Computed values

## polar orthorhombic HfO2 (space group 29) with cation-site Sc at 6.25% and compensating O vacancies on 1.56% of the O sublattice, (111) film at +1% biaxial strain, one quasi-random Hf30Sc2O63 cell, single domain, axis 1 the long one and 3 along the polarization as counted from fluorite
GGA-PBEsol results
remark: not checked against measurements
e33: -1.09 C m⁻²
e31: -1.68 C m⁻²
e32: -1.36 C m⁻²
e15: -0.26 C m⁻²
e24: 0.66 C m⁻²

## wurtzite GaN with 8.33% Y on the cation sublattice, (0001) film at -3% biaxial strain, one quasi-random Ga44Y4N48 cell, single domain
DFT-LDA results
remark: not checked against measurements
e33: 0.62 C m⁻²
e31: -0.75 C m⁻²
e15: -0.53 C m⁻²
e31,eff of a substrate-clamped thin film: -0.95 C m⁻²

## polar orthorhombic (Pca21) HfO2 with Eu on 6.25% of the cation sites and compensating vacancies on 1.56% of the O sites, stress-free, one quasi-random Hf30Eu2O63 cell, single domain, axis 1 the long one and 3 along the polarization as counted from fluorite
GGA-PBEsol results
remark: not checked against measurements
e33: -1.35 C m⁻²
e31: -1.39 C m⁻²
e32: -1.40 C m⁻²
e15: -0.21 C m⁻²
e24: 0.64 C m⁻²

## polar orthorhombic (Pca2_1) ZrO2, Sc on 6.25% of cation sites, compensating O vacancies on 1.56% of O sites, uncompensated O vacancies on 1.56% of O sites, stress-free, one quasi-random Zr30Sc2O62 cell, single domain, axis 1 the long one and 3 along the polarization as counted from fluorite
DFT-LDA results
remark: not checked against measurements
e33: -1.78 C m⁻²
e31: -0.73 C m⁻²
e32: -1.46 C m⁻²
e15: -0.08 C m⁻²
e24: 0.84 C m⁻²

## wurtzite GaN with Lu on 8.33% of the cation sites, (0001) film at +1% biaxial strain, one quasi-random Ga44Lu4N48 cell, single domain
r²SCAN results
remark: not checked against measurements
e33: 1.14 C m⁻²
e31: -0.37 C m⁻²
e15: -0.21 C m⁻²
e31,eff of a substrate-clamped thin film: -0.73 C m⁻²

## wurtzite-structure GaN with 12.5% cation-site occupancy by zirconium and 4.17% charge-compensating metal-site vacancies, stress-free, one quasi-random Ga40Zr6N48 cell, single domain
GGA-PBEsol results
remark: not checked against measurements
e33: 1.52 C m⁻²
e31: -0.40 C m⁻²
e15: -0.25 C m⁻²
e31,eff of a substrate-clamped thin film: -0.96 C m⁻²

## cation-codoped polar orthorhombic HfO2 containing Sc (12.5% of cation sites) and Ta (12.5% of cation sites), stress-free, one quasi-random Hf24Sc4Ta4O64 cell, single domain, axis 1 the long one and 3 along the polarization as counted from fluorite
GGA-PBEsol results
remark: not checked against measurements
e33: -1.33 C m⁻²
e31: -1.83 C m⁻²
e32: -1.49 C m⁻²
e15: -0.31 C m⁻²
e24: 0.68 C m⁻²

## wurtzite AlN with 8.33% of the anions replaced by P, stress-free, Al48P4N44 cell, single domain
HSE results
remark: not checked against measurements
e33: 1.54 C m⁻²
e31: -0.50 C m⁻²
e15: -0.29 C m⁻²
e31,eff of a substrate-clamped thin film: -0.93 C m⁻²

## wurtzite-structure AlN with 6.25% cation-site occupancy by silicon and 2.08% charge-compensating metal-site vacancies, (0001) film at +3% biaxial strain, one quasi-random Al44Si3N48 cell, single domain
GGA-PBEsol results
remark: not checked against measurements
e33: 2.28 C m⁻²
e31: -0.48 C m⁻²
e15: -0.16 C m⁻²
e31,eff of a substrate-clamped thin film: -1.38 C m⁻²

## wurtzite-structure ZnO with 4.17% cation-site occupancy by germanium and 4.17% charge-compensating metal-site vacancies, stress-free, one quasi-random Zn44Ge2O48 cell, single domain
r2SCAN+rVV10 results
remark: not checked against measurements
e33: 1.32 C m⁻²
e31: -0.67 C m⁻²
e15: -0.50 C m⁻²
e31,eff of a substrate-clamped thin film: -1.34 C m⁻²